According to HSE06 on r²SCAN+rVV10 geometries, a free-standing (001) film of 6 cation layers cut from tetragonal (P42/nmc) HfO2 (indexed on a 3.6 × 3.6 × 5.2 Å cell, at -1.5% biaxial strain, bare) (remark: not checked against measurements; it may have no barrier to the lower form; only metastable) has a specific surface energy (mean of both faces, relative to the equally strained crystal) of 1.29 J/m^2, a total energy minus that of the strain-free bulk P21/c structure of 517.1 meV per cation and an absolute vacuum-level difference between the two surfaces of 0.00 eV.

At the PBEsol on r²SCAN+rVV10 geometries level, a free-standing (011) film of 8 cation layers cut from polar orthorhombic (Pca21) Hf0.5Zr0.5O2 (polar axis c, Hf and Zr in alternate planes, at -3% biaxial strain, with 1 × (OH⁻ added on the positive face and H⁺ added on the negative face) per 35 Å² cell) (remark: not checked against measurements; it may have no barrier to the lower form; only metastable) shows a specific surface energy (mean of both faces, relative to the equally strained crystal and free H2O at 0 K) of 1.04 J/m^2 and an energy with respect to strain-free monoclinic bulk (P21/c) and isolated H2O molecules at 0 K of 407.1 meV per cation.

At the one-shot HSE06 on r²SCAN+rVV10 orbitals and geometries level, a vacuum-separated ZrO2 (001) slab containing 6 cation planes and constructed from the tetragonal structure (space group P42/nmc) (hkl in the 3.6 × 3.6 × 5.2 Å cell setting, 2×1 surface supercell, pristine surfaces) (remark: not checked against measurements; it may have no barrier to the lower form; only metastable) shows a specific surface energy (mean of both faces) of 1.27 J/m^2 and an E − E(bulk monoclinic P21/c) of 437.7 meV per cation.